Within r2SCAN, from the optical spectrum, Au<sub>7</sub>Cs<sub>3</sub> (P-1) is found to have an intraband plasma energy ħω_p of 5.57 eV. Within HSE, Be2Ga6Sn3B2O20 (P-1) is found to have a computed energy band gap of 4.38 eV.